Ca4MnO5 [I4/m, #87], element: Mn
functional: harmonic phonons (r2SCAN, with PBEsol+U's Born charges)
phonon ω_min (r2SCAN, negative if imaginary, else 0): -67 1/cm
r²SCAN maximum phonon frequency ω_max: 559 1/cm